First-principles data

At the r²SCAN+D3(BJ)-ATM+SOC level, Nb2VC2 (001) [C2/m] (5.5 Å thick) shows a WF of 3.3 eV.

At the PET-OMat-S (machine-learned potential) level, TaCo4Al3 [I4/mmm] shows a single-crystal elastic constant C44 of 118.2 GPa, a VRH Poisson's ratio of 0.300, a speed of sound (longitudinal, polycrystalline) of 5.889 km s⁻¹, a transverse wave speed cT in a polycrystalline solid of 3.148 km s⁻¹ and a Debye temperature (elastic) of 451.9 K.

According to r2SCAN, a Cl-on-F substitution in K3H2F [I4/mmm] (on 1 of 9 sublattice sites) has a lattice parameter a of 3.933 Å, a cell length c of 16.70 Å, an average distance from the dopant site to its 6 nearest neighbors of 2.983 Å and a relative variation of the volume per atom of 2.849 %.

According to MACE-MPA-0 (machine-learned potential), Ti4Cu2O [Fd-3m] has a formation enthalpy of -0.9 eV/atom.

At the PET-MAD-S 1.6 (machine-learned potential) level, the (100) surface of TiVAs [P4/nmm] (8.9 Å film) shows a surface energy of 2.2 J/m^2.

At the LDA level, BaGaAlTe4 (100) [P4/nbm] (4.2 Å thick) shows an ionization potential (IP) of 5.2 eV.

At the PBEsol level, Sc3Rh2Ag (110) [P4/mmm] (4.5 Å thick) shows a surface energy of 1.4 J/m^2.

According to r2SCAN, a Mn-on-Mg substitution in MgGd3O [R-3m] (on 1 of 6 sublattice sites) has a D(E) averaged from about 0.4 eV below to about 0.4 eV above EF of 0.783 states/eV per atom, a spin polarization ratio near the Fermi energy of -1.96 %, a total spin magnetic moment of the cell of 3.746 μB and a largest on-site spin moment of 7.144 μB.

According to r²SCAN+rVV10, a neutral Nb vacancy (site 2 of 2) in ZrNb4CrC6 [P2/m] (24-atom cell) (remark: not the ground state) has a D(E) averaged from about 0.4 eV below to about 0.4 eV above EF of 0.294 states/eV per atom, a spin polarization ratio near the Fermi energy of 20.90 %, a total spin magnetic moment of the cell of 3.802 μB and a largest on-site spin moment of 2.171 μB.

At the HSE06 level, RbPO3 [P21/c] shows a calculated width of the largest electronic gap close to EF of 6.996 eV and a calculated highest occupied to lowest unoccupied eigenvalue gap of 6.996 eV.

At the r2SCAN level, a B-on-Be substitution in Be3ZnTe4 [P-43m] (8.33% B doping) shows a total spin magnetic moment of the cell of 1 μB and a largest on-site spin moment of 0.314 μB.

At the HSE06 level, Lu substituting for Y (8-fold site) in Y5Ge3O [P63/mcm] (1 in 20) (remark: doubtful: it includes the strain energy of another functional's geometry) shows a substitutional energy of 0.1 eV.